Relaxed structures from a DFT study of interstitial Cu at the As core of the perfect 60° dislocation in GaAs (F-43m)

They can include metastable forms and reference structures, such as a clean host or a free molecule. Learned potentials proposed many of the starting structures, and made any amorphous part.

The defect in the dipole's cell (As288CuGa288, charge -3), relaxed in r2SCAN:
577
Lattice="18.9511 -19.7375 -0.8986 22.6495 19.7375 0.508 0 0 16.0337" pbc="T T T"
As 24.819 -0.429 -0.227
As 23.015 -3.707 0.007
Ga 18.332 -2.876 -0.006
Ga 25.323 -2.868 0.008
Ga 23.183 -6.17 0.137
As 16.093 -3.748 0.073
As 20.648 -16.864 0.199
Ga 23.031 -16.036 0.183
As 23.197 -13.564 0.226
Ga 25.561 -12.758 0.244
As 25.607 -10.268 0.229
Ga 20.932 -9.455 0.214
As 20.875 -6.993 0.156
As 27.959 -6.919 0.206
Ga 16.266 -6.191 0.211
As 30.345 -3.435 0.18
Ga 16.126 -16.041 0.257
As 16.282 -13.586 0.317
Ga 18.586 -12.745 0.254
As 18.627 -10.288 0.257
Ga 27.956 -9.436 0.273
Ga 30.301 -5.982 0.285
Ga 14.071 -9.49 0.375
As 14.014 -7.067 0.378
Ga 11.65 -3.037 0.414
As 11.14 -0.667 0.427
As 11.787 -10.297 0.501
Ga 32.88 -2.738 0.496
Ga 9.475 -6.375 0.613
As 7.161 -7.051 0.717
As 9.471 -3.991 0.724
As 40.432 -0.438 0.655
As 33.526 -0.32 0.715
Ga 35.926 0.435 0.668
As 36.469 2.861 0.828
Ga 5.18 -2.85 0.86
As 5.721 -0.433 1.04
Ga 1.199 0.438 1.033
Ga 32.134 3.957 1.007
Ga 34.444 7.032 0.954
Ga 8.146 0.372 1.058
As 8.846 2.772 1.1
As 32.131 6.35 1.061
As 29.895 3.114 1.172
Ga 29.816 10.279 1.162
Ga 11.396 3.485 1.312
As 11.326 6.025 1.261
Ga 13.663 6.934 1.345
Ga 27.564 7.081 1.256
As 13.662 9.453 1.288
As 27.523 9.5 1.264
Ga 25.334 13.597 1.338
Ga 25.456 3.74 1.417
As 18.419 6.157 1.423
As 25.317 6.188 1.36
Ga 20.72 6.986 1.415
As 20.676 9.447 1.383
Ga 16.005 10.277 1.359
Ga 22.978 10.285 1.356
As 23.031 12.741 1.38
As 16.066 12.762 1.359
Ga 18.424 13.559 1.399
As 25.509 16.045 1.409
As 16.313 2.841 1.529
As 23.219 2.862 1.517
Ga 18.598 3.692 1.531
As 18.625 16.02 1.456
Ga 20.995 16.865 1.464
As 14.463 -0.538 1.565
Ga 16.694 0.389 1.689
Ga 23.618 0.419 1.736
As 21.361 -0.439 1.753
As 28.274 -0.356 1.777
As 19.517 -3.716 2.019
Ga 21.795 -2.879 1.981
Ga 30.286 0.878 2.017
As 26.606 -3.653 2.054
Ga 14.939 -2.927 2.071
Ga 28.956 -2.762 2.119
As 17.204 -16.888 2.248
Ga 19.54 -16.029 2.209
Ga 22.047 -12.74 2.229
As 22.096 -10.271 2.22
Ga 24.426 -9.45 2.222
As 17.42 -7.014 2.216
As 24.389 -6.975 2.158
Ga 19.699 -6.171 2.151
Ga 26.718 -6.132 2.185
As 19.715 -13.568 2.252
Ga 15.183 -12.739 2.335
As 29.121 -10.313 2.301
Ga 17.485 -9.462 2.264
As 31.477 -6.885 2.319
As 15.202 -10.303 2.364
Ga 12.876 -6.275 2.404
As 12.761 -3.865 2.394
Ga 10.643 -9.529 2.53
Ga 33.854 -6.119 2.459
As 34.021 -3.641 2.506
As 10.619 -7.131 2.587
Ga 36.452 -2.866 2.567
Ga 6.077 -6.203 2.748
As 36.985 -0.437 2.664
Ga 39.356 0.415 2.665
As 6.16 -3.773 2.843
Ga 8.462 -3.089 2.771
Ga 32.571 0.709 2.758
Ga 35.459 3.774 2.852
As 35.542 6.2 2.935
As 2.281 -0.414 3.03
Ga 4.664 0.433 3.049
As 33.169 3.071 2.978
As 9.06 -0.724 3.075
As 5.215 2.862 3.087
Ga 7.67 3.618 3.112
Ga 30.996 7.111 3.09
As 30.968 9.513 3.143
Ga 28.769 3.908 3.19
As 7.767 6.113 3.154
As 28.715 6.318 3.244
Ga 10.145 6.897 3.244
Ga 12.49 10.326 3.272
Ga 26.397 10.313 3.284
As 26.428 12.747 3.326
Ga 13.156 0.238 3.447
As 12.686 2.708 3.351
As 26.604 2.913 3.427
As 14.886 6.123 3.376
As 21.891 6.161 3.424
Ga 17.212 6.966 3.413
Ga 24.168 7.009 3.369
As 17.184 9.443 3.371
As 24.117 9.459 3.352
Ga 19.511 10.265 3.387
As 19.574 12.729 3.4
Ga 21.902 13.567 3.394
Ga 24.438 16.892 3.43
Ga 15.003 3.639 3.465
Ga 22.062 3.705 3.514
As 22.102 16.023 3.455
As 19.793 2.86 3.554
As 17.909 -0.446 3.735
Ga 20.168 0.411 3.724
Ga 27.05 0.493 3.732
As 24.82 -0.429 3.781
As 23.015 -3.705 4.014
Ga 18.34 -2.881 4.007
Ga 25.323 -2.868 4.016
Ga 23.182 -6.167 4.144
As 16.104 -3.757 4.091
As 20.651 -16.863 4.204
Ga 23.036 -16.034 4.2
As 23.195 -13.564 4.234
As 25.608 -10.278 4.235
Ga 20.931 -9.454 4.221
As 20.875 -6.993 4.162
As 27.957 -6.921 4.216
Ga 16.271 -6.198 4.224
As 30.344 -3.437 4.188
Ga 16.122 -16.042 4.263
As 16.282 -13.588 4.323
Ga 25.561 -12.772 4.256
Ga 18.584 -12.744 4.262
As 18.626 -10.287 4.263
Ga 27.954 -9.438 4.286
Ga 30.3 -5.985 4.295
Ga 14.073 -9.491 4.385
As 14.017 -7.069 4.389
Ga 11.647 -3.024 4.414
As 11.143 -0.651 4.396
As 11.789 -10.3 4.51
Ga 32.878 -2.738 4.505
Ga 9.476 -6.374 4.616
As 7.163 -7.052 4.727
As 9.472 -3.993 4.729
As 40.437 -0.439 4.657
As 33.523 -0.32 4.724
Ga 35.923 0.435 4.677
As 36.466 2.861 4.835
Ga 5.173 -2.855 4.877
Ga 1.205 0.439 5.04
Ga 32.135 3.956 5.016
Ga 34.445 7.03 4.962
As 5.708 -0.439 5.066
Ga 8.134 0.331 5.057
As 8.824 2.742 5.134
As 32.132 6.349 5.069
As 29.896 3.112 5.18
Ga 29.817 10.279 5.17
Ga 11.361 3.446 5.309
As 11.317 6 5.274
Ga 27.564 7.082 5.265
As 13.658 9.442 5.296
As 27.523 9.5 5.273
Ga 25.332 13.594 5.348
Ga 25.46 3.741 5.429
As 18.41 6.151 5.432
As 25.318 6.188 5.369
Ga 13.652 6.92 5.356
Ga 20.715 6.981 5.423
As 20.672 9.443 5.392
Ga 16.001 10.269 5.367
Ga 22.975 10.283 5.364
As 23.029 12.739 5.389
As 16.064 12.756 5.367
Ga 18.422 13.556 5.407
As 25.504 16.043 5.421
As 16.262 2.834 5.51
As 23.225 2.861 5.531
Ga 18.563 3.685 5.525
As 18.625 16.018 5.462
Ga 20.996 16.864 5.469
As 14.453 -0.543 5.564
Ga 16.681 0.387 5.691
Ga 23.625 0.419 5.747
As 21.37 -0.44 5.764
As 28.273 -0.357 5.787
As 19.524 -3.719 6.03
Ga 21.799 -2.881 5.992
Ga 30.285 0.877 6.028
As 26.606 -3.654 6.063
Ga 14.932 -2.931 6.076
Ga 28.956 -2.763 6.128
Ga 19.533 -16.029 6.214
Ga 22.045 -12.738 6.24
As 22.095 -10.27 6.227
Ga 24.425 -9.447 6.225
As 17.425 -7.02 6.226
As 24.388 -6.973 6.163
Ga 19.703 -6.174 6.16
Ga 26.717 -6.132 6.194
As 17.2 -16.887 6.252
As 19.713 -13.567 6.259
Ga 15.185 -12.745 6.343
As 29.12 -10.322 6.31
Ga 17.488 -9.467 6.275
As 31.477 -6.89 6.327
As 15.206 -10.311 6.369
Ga 12.872 -6.273 6.407
As 12.752 -3.86 6.398
Ga 10.643 -9.53 6.537
Ga 33.853 -6.123 6.467
As 34.023 -3.643 6.513
As 10.616 -7.133 6.591
Ga 36.454 -2.867 6.574
As 36.988 -0.438 6.67
Ga 39.36 0.414 6.671
Ga 6.074 -6.206 6.756
Ga 8.461 -3.101 6.776
Ga 32.571 0.709 6.768
As 6.157 -3.778 6.856
Ga 35.46 3.773 6.862
As 35.542 6.198 6.944
As 2.27 -0.417 7.04
As 33.169 3.071 6.987
As 9.04 -0.737 7.075
Ga 4.648 0.431 7.076
As 5.204 2.859 7.105
Ga 7.659 3.607 7.147
Ga 30.996 7.11 7.098
Ga 28.772 3.907 7.199
As 7.762 6.105 7.168
As 30.967 9.512 7.151
As 28.716 6.317 7.252
Ga 10.141 6.883 7.262
Ga 12.488 10.319 7.283
Ga 26.394 10.31 7.292
As 26.425 12.744 7.336
Ga 13.136 0.233 7.439
As 12.668 2.703 7.358
As 26.607 2.913 7.436
As 14.879 6.117 7.386
As 21.886 6.159 7.432
Ga 17.205 6.962 7.422
Ga 24.165 7.006 7.377
As 17.18 9.439 7.38
As 24.114 9.456 7.36
Ga 19.507 10.261 7.396
As 19.571 12.726 7.408
Ga 21.898 13.564 7.402
Ga 24.43 16.89 7.442
Ga 14.987 3.632 7.472
Ga 22.046 3.702 7.516
As 22.096 16.021 7.463
As 19.772 2.857 7.552
As 17.912 -0.448 7.732
Ga 20.168 0.41 7.729
Ga 27.05 0.492 7.743
As 24.82 -0.43 7.793
As 23.016 -3.708 8.025
Ga 18.339 -2.883 8.012
Ga 25.324 -2.869 8.026
As 16.104 -3.762 8.094
As 20.634 -16.865 8.208
Ga 23.009 -16.034 8.211
As 23.194 -13.563 8.241
As 25.605 -10.265 8.237
Ga 20.932 -9.455 8.232
As 20.875 -6.993 8.174
As 27.959 -6.922 8.223
Ga 16.272 -6.201 8.23
Ga 23.183 -6.17 8.154
As 30.344 -3.437 8.196
Ga 16.126 -16.042 8.274
As 16.282 -13.587 8.334
Ga 25.558 -12.753 8.261
Ga 18.586 -12.746 8.273
As 18.627 -10.288 8.275
Ga 27.957 -9.441 8.297
Ga 30.301 -5.985 8.302
Ga 14.075 -9.502 8.387
As 14.022 -7.084 8.382
Ga 11.635 -3.027 8.42
As 11.123 -0.653 8.389
As 11.788 -10.301 8.518
Ga 32.88 -2.739 8.512
Ga 9.473 -6.381 8.622
As 7.159 -7.055 8.736
As 9.466 -4.003 8.735
As 40.433 -0.44 8.667
As 33.527 -0.321 8.732
Ga 35.928 0.434 8.684
As 36.47 2.861 8.845
Ga 5.162 -2.856 8.889
Ga 32.135 3.956 9.025
Ga 34.444 7.03 8.971
As 5.695 -0.447 9.077
Ga 8.143 0.276 9.091
Ga 1.201 0.435 9.055
As 32.131 6.348 9.078
As 8.799 2.718 9.156
As 29.897 3.112 9.189
Ga 29.814 10.277 9.178
Ga 11.325 3.434 9.32
As 11.311 5.992 9.293
Ga 27.563 7.079 9.272
As 13.656 9.437 9.307
As 27.521 9.497 9.281
Ga 25.455 3.739 9.434
As 18.406 6.148 9.44
As 25.316 6.186 9.376
Ga 13.645 6.912 9.369
Ga 20.711 6.979 9.431
As 20.669 9.44 9.4
Ga 15.998 10.266 9.376
Ga 22.972 10.28 9.372
As 23.025 12.736 9.397
As 16.063 12.754 9.376
Ga 18.421 13.554 9.416
Ga 25.326 13.592 9.356
As 25.496 16.039 9.43
As 14.472 -0.556 9.546
As 16.253 2.831 9.52
As 23.218 2.86 9.533
Ga 18.554 3.683 9.531
As 18.624 16.017 9.471
Ga 20.995 16.862 9.48
Ga 16.691 0.384 9.688
As 21.362 -0.44 9.775
As 28.275 -0.356 9.795
Ga 23.618 0.418 9.756
As 19.519 -3.716 10.04
Ga 21.797 -2.88 10.001
Ga 30.287 0.877 10.035
As 26.607 -3.654 10.071
Ga 14.937 -2.937 10.082
Ga 28.957 -2.762 10.136
Ga 19.54 -16.032 10.23
Ga 22.048 -12.74 10.249
As 22.096 -10.272 10.237
Ga 24.427 -9.451 10.237
As 17.42 -7.015 10.239
As 24.389 -6.976 10.174
Ga 19.7 -6.172 10.171
Ga 26.718 -6.132 10.202
As 17.204 -16.889 10.265
As 19.716 -13.57 10.269
As 29.121 -10.327 10.319
Ga 17.486 -9.463 10.285
As 31.477 -6.889 10.335
Ga 15.184 -12.74 10.354
As 15.202 -10.305 10.382
Ga 12.88 -6.304 10.4
As 12.765 -3.899 10.379
Ga 10.639 -9.533 10.546
Ga 33.853 -6.121 10.475
As 34.022 -3.642 10.522
As 10.614 -7.136 10.599
Ga 36.453 -2.867 10.583
Ga 8.427 -3.076 10.749
As 36.988 -0.438 10.679
Ga 39.36 0.413 10.682
Ga 6.063 -6.209 10.762
Ga 32.573 0.709 10.775
As 6.135 -3.789 10.87
Ga 35.461 3.773 10.871
As 2.274 -0.421 11.049
As 33.17 3.071 10.996
As 35.542 6.2 10.953
Ga 4.665 0.408 11.117
As 5.174 2.85 11.097
Ga 7.597 3.636 11.134
Ga 30.994 7.108 11.107
As 8.835 -0.722 11.197
Ga 28.768 3.906 11.207
As 7.759 6.13 11.159
As 30.964 9.509 11.159
As 28.714 6.315 11.26
Ga 10.151 6.874 11.298
Ga 12.486 10.32 11.292
Ga 26.39 10.306 11.3
As 26.417 12.738 11.343
Ga 13.229 0.29 11.424
As 12.665 2.711 11.378
As 26.603 2.911 11.442
As 14.875 6.121 11.401
As 21.886 6.157 11.438
Ga 17.202 6.961 11.432
Ga 24.164 7.004 11.384
As 17.18 9.438 11.389
As 24.111 9.453 11.368
Ga 19.507 10.261 11.405
As 19.571 12.725 11.417
Ga 21.898 13.564 11.412
Ga 14.988 3.638 11.493
Ga 22.047 3.701 11.521
As 22.096 16.019 11.473
Ga 24.429 16.891 11.455
As 19.774 2.858 11.555
Ga 20.156 0.412 11.741
As 17.893 -0.441 11.75
As 24.819 -0.43 11.8
Ga 27.049 0.492 11.75
As 23.015 -3.708 12.033
Ga 18.336 -2.875 12.023
Ga 25.323 -2.869 12.033
As 11.152 -0.832 11.978
As 16.099 -3.749 12.109
As 20.649 -16.868 12.224
Ga 23.032 -16.036 12.22
Ga 20.932 -9.455 12.24
As 20.875 -6.993 12.182
As 27.959 -6.919 12.231
Ga 16.265 -6.193 12.243
Ga 23.183 -6.17 12.162
As 30.345 -3.435 12.204
Ga 16.126 -16.042 12.283
As 16.282 -13.587 12.343
As 23.197 -13.564 12.251
Ga 25.564 -12.766 12.269
Ga 18.586 -12.746 12.281
As 18.627 -10.288 12.283
As 25.608 -10.273 12.251
Ga 27.957 -9.437 12.3
Ga 30.301 -5.983 12.31
Ga 14.071 -9.491 12.402
As 14.013 -7.069 12.403
Ga 11.63 -3.16 12.414
As 11.787 -10.298 12.527
Ga 32.879 -2.737 12.521
Ga 9.461 -6.391 12.63
As 7.149 -7.064 12.741
As 9.424 -4.011 12.718
As 40.434 -0.44 12.677
As 33.527 -0.32 12.74
Ga 35.927 0.435 12.693
Ga 5.159 -2.8 12.891
As 36.47 2.861 12.853
Ga 32.134 3.957 13.033
Ga 34.444 7.032 12.98
As 5.79 -0.437 13.084
Ga 1.204 0.432 13.062
Cu 8.064 0.421 13.141
As 8.727 2.756 13.106
As 32.131 6.349 13.086
As 29.896 3.113 13.197
Ga 29.81 10.27 13.186
As 11.326 5.929 13.299
Ga 27.56 7.077 13.281
As 13.659 9.441 13.315
As 27.517 9.494 13.289
Ga 11.297 3.231 13.408
Ga 25.454 3.738 13.441
As 18.413 6.154 13.447
As 25.314 6.185 13.384
Ga 13.619 6.917 13.377
Ga 20.716 6.983 13.438
As 20.673 9.444 13.408
Ga 15.999 10.272 13.384
Ga 22.975 10.283 13.38
As 23.029 12.738 13.406
As 16.065 12.758 13.383
Ga 18.422 13.557 13.424
Ga 25.33 13.598 13.364
As 25.506 16.043 13.441
As 16.266 2.851 13.54
As 23.217 2.86 13.54
Ga 18.566 3.687 13.537
As 18.624 16.019 13.48
Ga 20.995 16.864 13.488
As 14.406 -0.512 13.596
Ga 16.655 0.398 13.703
As 21.362 -0.44 13.781
As 28.274 -0.356 13.804
Ga 23.618 0.418 13.763
Ga 10.656 0.703 13.863
As 19.518 -3.716 14.047
Ga 21.795 -2.88 14.009
Ga 30.287 0.877 14.041
As 26.607 -3.654 14.08
Ga 14.923 -2.905 14.084
Ga 28.957 -2.762 14.144
Ga 19.541 -16.031 14.235
As 22.097 -10.272 14.246
Ga 24.427 -9.452 14.245
As 17.421 -7.016 14.244
As 24.39 -6.976 14.182
Ga 19.7 -6.171 14.178
Ga 26.718 -6.132 14.21
As 17.205 -16.888 14.274
As 19.716 -13.569 14.277
Ga 22.049 -12.74 14.255
As 29.123 -10.315 14.324
Ga 17.486 -9.464 14.292
As 31.478 -6.883 14.343
Ga 15.183 -12.74 14.361
As 15.203 -10.305 14.391
Ga 12.87 -6.278 14.426
As 12.755 -3.862 14.42
Ga 33.855 -6.118 14.483
As 34.023 -3.64 14.53
Ga 10.64 -9.527 14.555
As 10.61 -7.128 14.61
Ga 36.454 -2.865 14.592
As 36.988 -0.437 14.688
Ga 39.36 0.414 14.69
Ga 6.071 -6.205 14.771
Ga 8.458 -3.122 14.782
Ga 32.572 0.709 14.783
As 6.147 -3.778 14.857
Ga 35.46 3.773 14.879
Ga 4.662 0.415 15.039
As 33.169 3.071 15.004
As 35.542 6.2 14.961
As 9.005 -0.743 15.112
As 2.269 -0.421 15.064
As 5.208 2.851 15.118
Ga 7.649 3.638 15.11
Ga 30.995 7.11 15.116
Ga 28.769 3.907 15.215
As 7.768 6.131 15.187
Ga 10.157 6.891 15.24
As 30.966 9.512 15.168
As 28.715 6.317 15.269
Ga 12.489 10.327 15.294
Ga 26.393 10.31 15.309
As 12.797 2.804 15.432
As 14.908 6.16 15.399
As 21.887 6.159 15.448
Ga 17.225 6.989 15.438
Ga 24.165 7.006 15.393
As 17.193 9.459 15.397
As 24.114 9.456 15.377
Ga 19.517 10.273 15.413
As 19.576 12.734 15.426
As 26.423 12.743 15.351
Ga 21.902 13.569 15.419
Ga 13.158 0.327 15.522
As 26.603 2.913 15.45
Ga 15.079 3.692 15.547
Ga 22.05 3.702 15.531
As 22.097 16.022 15.483
Ga 24.428 16.894 15.456
As 19.778 2.86 15.566
As 17.893 -0.443 15.749
Ga 20.156 0.412 15.744
Ga 27.048 0.493 15.758
